Simulation summary

According to RPBE, the Ba16Ga6O (101) surface in C2, monoclinic (remark: on (101), next to Ba and Ga) has a barrier to splitting gaseous N2 in RPBE of 0.34 eV, a barrier to splitting adsorbed N2 in RPBE of 1.16 eV, a transition-state energy for splitting N2 in RPBE of 0.34 eV and an energy of N2's fragments side by side in RPBE of -0.86 eV.
According to r2SCAN, the infinite-layer CaCuO2 (102) surface has a surface energy of 1.17 J/m2.
At the r2SCAN level, Ba3CaMg2Sn3 in P4/nmm, tetragonal shows a volume of 35.1 Å³/atom.
According to the study of adsorption in HSE06+D4 (starting from r2SCAN's structures), the ScZr3C4 (100) surface in Pm-3m, cubic (remark: on one of two sides that nearly tie) has an adsorption energy of H by HSE06+D4 of -1.63 eV.
According to r2SCAN, the Ti2MnCo3 (11-23) surface in R-3m, rhombohedral has a surface energy of 2.40 J/m2.
At the r2SCAN level, the (10-1) surface of Gd2V2O2Se3 in C2/m (another cut) shows a surface energy of 0.98 J/m2.
According to r2SCAN+rVV10, the MgCd2BeS4 (110) surface in I-4, tetragonal has a surface energy of 0.68 J/m2.
At the RPBE level, the (0001) surface of La2Pd6Si in R-3m (remark: on (0001), C next to Pd, O to La and Pd) shows an energy of CO2's fragments side by side in RPBE of 1.03 eV.
At the G0W0@r2SCAN (with r2SCAN's spin-orbit coupling added) level, K2Pb2O3 in I213, cubic shows a calculated least direct gap by G0W0 with spin-orbit coupling of 2.44 eV and a calculated excess of the least direct gap over the band gap by G0W0 with spin-orbit coupling of 0.02 eV.
At the r2SCAN level, MnGe16MoSi6O48 in P1, triclinic (remark: the magnetic order is undecided) shows a largest atomic moment of 3.14 μB, a magnetisation of 0.06 T and a lead of parallel spins over the best other order of 0.0 meV per magnetic atom.
According to r2SCAN+rVV10, Pm2Sn2O7 in Fd-3m, cubic has a volume of 13.3 Å³/atom.
At the r2SCAN level, Pd6AuHg in C2/m shows an energy of formation of -0.12 eV/atom.
At the LDA level, CuAuAl in I4mm, tetragonal shows a shear modulus of 42 GPa and a Young's modulus of 115 GPa.
According to r2SCAN, Mn2GaCrS4 in P21/m, monoclinic has a density of 3.55 g/cm³ and a cohesive energy of 3.95 eV/atom.
According to r2SCAN+rVV10, Cs3Ga2BTe2S4 in C2/c, monoclinic has an energy of formation of -1.00 eV/atom.
At the r2SCAN level, Al7IrW12O48 in P1, triclinic shows a volume of 15.6 Å³/atom.